Formula & Space group & Case & Method & Remark & Formation energy [eV] \\
\hline
rock-salt PbTe & Fm-3m & neutral Te vacancy, supercell size: 32 atoms, chemical potential limit: Te-rich & MACE-MPA-0 (machine-learned potential) & - & 1.67 \\
scandium gallium nitride (ScGaN$_{2}$) & P3m1 & neutral N self-interstitial, 36-atom simulation cell, with respect to the elemental phases & MACE-MPA-0 (machine-learned potential) & - & 1.92 \\
tungsten molybdenum nitride (WMoN$_{2}$) & P6$_{3}$/mmc & neutral W vacancy, 32-atom simulation cell, with respect to the elemental phases & PET-MAD-S 1.6 (machine-learned potential) & - & -0.70 \\
C15 ZrV$_{2}$ & - & neutral vanadium-on-Zr antisite, supercell size: 24 atoms, chemical potential limit: V-rich & rSCAN & doubtful: it includes the strain energy of another functional's geometry & 0.60 \\
intermetallic Ir$_{3}$Al & Pm-3m & neutral Ir-on-Al antisite, supercell size: 32 atoms, chemical potential limit: Ir-rich & TPSS & doubtful: it includes the strain energy of another functional's geometry & -0.63 \\
scandium aluminum gallium nitride (Sc$_{3}$Al$_{2}$GaN$_{6}$) & R3 & neutral Sc vacancy, 24-atom simulation cell, with respect to the elemental phases & SevenNet-l3i5+D3(BJ) (machine-learned potential) & - & 9.78 \\
CSi5 & P-6m2 & neutral Si vacancy (site 4 of 5), 36-atom cell, C-rich & LAK & doubtful: it includes the strain energy of another functional's geometry & 3.05 \\
intermetallic Ag$_{9}$In$_{2}$Sn & P2/m & neutral In vacancy, 24-atom simulation cell, with respect to the elemental phases & r²SCAN & doubtful: it includes the strain energy of another functional's geometry & 0.68 \\
intermetallic Al$_{13}$Os$_{4}$ & P-1 & neutral Al vacancy (site 2 of 7), supercell size: 34 atoms, chemical potential limit: Os-rich & PET-OMAD-S (machine-learned potential) & - & 0.20 \\
Bi2O2Se & I4/mmm & neutral H interstitial, 25-atom cell, from the pure elements & r²SCAN & - & 1.39 \\
zinc-blende AlAs & F-43m & neutral Al self-interstitial, supercell size: 32 atoms, chemical potential limit: Al-rich & GGA-PBEsol & - & 3.21 \\
Bi$_{2}$Sb$_{2}$Se$_{3}$Te$_{3}$ & Cm & neutral O interstitial, 30-atom simulation cell, with respect to the elemental phases & MACE-MPA-0+D3(BJ) (machine-learned potential) & - & -0.89 \\
niobium zirconium oxide (NbZrO$_{4}$) & P-4m2 & neutral O vacancy (4-fold site), (001) biaxial strain ε = -2.4%, 24-atom cell, relative to the pure elements & MACE-MPA-0 (machine-learned potential) & - & 4.30 \\
intermetallic TaWMo & I4mm & neutral Mo-on-W antisite, 27-atom simulation cell, with respect to the elemental phases & GGA-PBEsol & - & -0.06 \\
Fe & Fm-3m & neutral Fe self-interstitial, 27-atom simulation cell, with respect to the elemental phases & PET-OMat-S (machine-learned potential) & - & 5.04 \\
PbFCl-type BaFCl & - & neutral Ba vacancy, 24-atom simulation cell, with respect to the elemental phases & GGA-PBE & doubtful: it includes the strain energy of another functional's geometry & 11.19 \\
Sn$_{2}$S$_{2}$TeSe & P3m1 & neutral Se vacancy (site 2 of 2), 36-atom simulation cell, with respect to the elemental phases & LDA & doubtful: it includes the strain energy of another functional's geometry & 1.32 \\
tungsten boride (W$_{2}$B) & I4/mcm & neutral W vacancy, supercell size: 24 atoms, chemical potential limit: W-rich & MACE-MPA-0 (machine-learned potential) & - & 2.94 \\
Cd$_{6}$S$_{3}$Se$_{2}$Te & Cm & neutral Te self-interstitial, 36-atom simulation cell, with respect to the elemental phases & GGA-PBEsol & - & 1.90 \\
GaAl2As3 & P3m1 & neutral Al vacancy (site 2 of 2), 24-atom cell, from the pure elements & PET-OMat-S (machine-learned potential) & - & 3.68 \\
R8 Si & R-3 & neutral C interstitial, 32-atom cell, from the pure elements & MACE-MPA-0 (machine-learned potential) & - & 1.88 \\
Cd$_{2}$SSe & P3m1 & neutral Cd vacancy (next to 3 S and 1 Se), 36-atom simulation cell, with respect to the elemental phases & r²SCAN & - & 4.22 \\
NbWS2Se2 & P-6m2 & neutral S-on-Se antisite, 24-atom cell, from the pure elements & r2SCAN+rVV10 & doubtful: it includes the strain energy of another functional's geometry & -0.58 \\
Mg$_{3}$CTe & Pm-3m & neutral Te vacancy, 40-atom simulation cell, with respect to the elemental phases & SevenNet-l3i5 (machine-learned potential) & - & 2.59 \\